First-principles data

formula, symmetry, case, functional, remark, result
rutile TiO2, -, (001) plane strained biaxially by +0.75%, WC, -, strain energy 1.331 meV atom⁻¹; average in-plane stress (σxx + σyy)/2 (tensile > 0) 2.701 GPa
MoPI, P-6m2, -, optB88-vdW, -, formation energy -0.01 eV per atom
SnSi2O6, C2, (100) plane strained biaxially by +1.2%, DFT (PBEsol), -, strain energy 0.398 meV atom⁻¹; average in-plane stress (σxx + σyy)/2 (tensile > 0) 0.635 GPa
CrMoO6, P4/mbm, -, DFT (PBEsol), -, formation energy -1.63 eV per atom
ZnGeO2, Cmc21, -, rSCAN, doubtful: it includes the strain energy of another functional's geometry, formation energy -1.31 eV per atom
MnOsPtGa, F-43m, -, DFT (PBE), not the ground state, volume 14.3 Å^3/atom
ordered HfW0.5Mo1.5N3, P3m1, -, DFT-LDA, -, DOS within ~0.4 eV of EF 0.400 states/eV per atom
ordered Na0.5Li0.5Te, P63/mmc, (0001) plane strained biaxially by +1.5%, DFT (PBEsol), -, lattice strain perpendicular to the (0001) planes -0.364 %